Computed values

| crystal | space group | case | functional | remark | result |
|---|---|---|---|---|---|
| the gas-phase reaction Rh(MeCp)(C2H4)2 → Rh(MeCp)(C2H4) + C2H4 | - | - | a collision-limit estimate on r2SCAN-D4//PBE0-D3(BJ) | not checked against measurements | log10(k∞,max/s⁻¹) at 200 °C -0.9; log10(k∞,max/s⁻¹) at 300 °C 2.5; log10(k∞,max/s⁻¹) at 400 °C 4.8 |
| the gas-phase dissociative ionization e⁻ + AsCl2(NCO) → AsCl(NCO)⁺ + Cl + 2 e⁻ | - | - | r2SCAN-D4//ωB97X-D3(BJ) | not checked against measurements | thermochemical threshold at 0 K 11.55 eV |
| isolated system of one neutral rhodium atom and one neutral bismuth atom | - | collision: head-on, energy: CM frame, electronic state: lowest found | scalar-relativistic Hartree-Fock | not checked against measurements | apsis of the collision at 300 eV 1.018 Å; apsis of the collision at 1000 eV 0.760 Å; apsis of the collision at 3000 eV 0.557 Å |
| amorphous In$_{2}$O$_{3}$ (a-In$_{2}$O$_{3}$) | - | O atom (bonded to 4 In; 2.84 Å from the defect) at interstitial H (charge -1; as a hydroxyl; nearest metals In at 2.6 Å, In at 2.7 Å, In at 2.8 Å, In at 2.8 Å and In at 3.1 Å) | LAK on r2SCAN geometries | such values missed their lab check; a learned potential made the glass; it may ionize in a larger cell; metals trap two of the electrons, and in HSE06 such forms are almost never as stable as charge +1; includes a lasting rearrangement of the glass; the sign means little, as η is near 1 | ¹⁷O NMR quadrupolar coupling parameter C_Q 1.96 MHz |
| AlCl2F(ads) → AlClF(ads) + Cl(ads) on Al-terminated Al3Ti(110) | - | - | RPBE//rev-vdW-DF2 | - | activation barrier relative to the adsorbed reactant 0.28 eV; energy of the activated complex relative to the reactant in the gas phase -1.09 eV |
| bond scission of adsorbed CHNH that gives CNH* and H* on molybdenum (111) | - | - | harmonic transition-state theory on RPBE//rev-vdW-DF2 | - | 200 °C forward rate constant, log10(k/s⁻¹) 10.6; 300 °C forward rate constant, log10(k/s⁻¹) 11.0; 400 °C forward rate constant, log10(k/s⁻¹) 11.3; common logarithm of the rate constant of the back reaction in s⁻¹ per site, at 300 °C and unit coverages 6.2 |
| uncharged aqueous species [SiF(OH)$_{3}$] | - | tetrahedral geometry, singlet state | ωB97M-V/SMD//B3LYP-D4 with 12 explicit outer waters | - | net intrinsic atomic orbital charge of the outer-sphere water molecules 0.18 e |
| β-Si3N4 | P63/m | Y on Si's site, net spin 1 μB at charge 0 and 0 μB at charge -1 | DD-r2SCAN | - | acceptor ionization energy (0/-1) 1.20 eV; acceptor level (0/-1) below E$_{c}$ 5.75 eV |
| Ca/Ge co-doped rocksalt GaN with 8.33% Ca and 8.33% Ge on the cation sites | - | zero external stress, random alloy modelled by one Ga$_{40}$Ca$_{4}$Ge$_{4}$N$_{48}$ SQS | r2SCAN+rVV10 | - | volume per cation 19.44 Å3 |
| zinc sulphide (ZnS) | P6$_{3}$mc | (10$\bar{1}$0) IDB*, rigidly shifted along the boundary plane from the ideal structure, periodicity 30 Å | DFT-r2SCAN | not checked against measurements; a shift away from the gap comes only from the repetition | calculated narrowing of the energy gap E$_{g}$ -0.016 eV; VBM shift relative to the perfect crystal -0.001 eV; E$_{CBM}$ − E$_{CBM}$(perfect crystal) 0.016 eV |
| copper dialuminide (CuAl$_{2}$) | I4/mcm | freestanding 2.83-nm-thick (110)-oriented thin film, 27 atomic planes, Al termination top and bottom, bulk-truncated d$_{12}$(Al–Cu) = 0.77 Å, 300 K, I ∥ [1$\bar{1}$$\bar{1}$] | DFT-r2SCAN | not checked against measurements | width-normalized ballistic conductance at ΔE$_{F}$ = -0.2 eV 30.0 G₀/nm; width-normalized ballistic conductance at ΔE$_{F}$ = -0.1 eV 30.5 G₀/nm; width-normalized ballistic conductance at ΔE$_{F}$ = +0.1 eV 30.4 G₀/nm; width-normalized ballistic conductance at ΔE$_{F}$ = +0.2 eV 29.7 G₀/nm |
| amorphous oxide with a metal composition of In:Ga:Zn = 5:1:3 | - | O atom (neighbours Zn at 1.97 Å (which has 4 O), In at 2.13 Å (5 O), In at 2.22 Å (4 O), In at 2.35 Å (6 O); 2.66 Å from the defect) at an O vacancy (charge 0; the missing O was bonded to 3 In and 1 Ga; nearest metals In at 2.0 Å, In at 2.1 Å, In at 2.3 Å, Ga at 2.6 Å and In at 3.5 Å) | r2SCAN ΔSCF | not checked against measurements; a learned potential made the glass; it may ionize in a larger cell | O 1s core-level binding energy shift relative to the O average in the defect-free film -0.13 eV |
| amorphous oxide with a metal composition of In:Ga:Zn = 1:1:4 | - | O atom (bonded to 1 Ga and 3 Zn at 1.87 to 2.09 Å), no defects, quench #3 | r2SCAN with semicore states | such values missed their lab check; a learned potential made the glass | ¹⁷O NMR quadrupolar coupling parameter C_Q 1.90 MHz |
| one added water molecule (whole or as two hydroxyls) in amorphous In-Ga oxide (In:Ga = 3:1) | - | at a site beside a void where it rests at charge 0 as two hydroxyls, with O bonded to In at 2.15 Å, In at 2.24 Å, In at 2.39 Å, and O bonded to In at 2.24 Å, In at 2.27 Å | DFT-HSE06 | a learned potential made the glass; not checked against measurements, and a related check on crystals missed; one site in one model | energy of the dissociated state (two OH groups) relative to the molecular state -0.29 eV |
| the gas-phase dissociative electron attachment e⁻ + RhMeF2 → RhF2⁻ + CH3 | - | - | PBE0-D3(BJ)//ωB97X-D3(BJ) | not checked against measurements | thermochemical threshold at 0 K -0.60 eV |
| bare (111) face of rhodium | - | reaction aniline → C6H6N* + H* (by C-H scission), supercell area of 0.99 nm² | r2SCAN+rVV10 | r2SCAN+rVV10's magnetism here may be an artefact | Bader partial charge on the reacting C atom in the transition-state structure -0.15 e; Bader partial charge on the reacting H atom in the transition-state structure -0.01 e |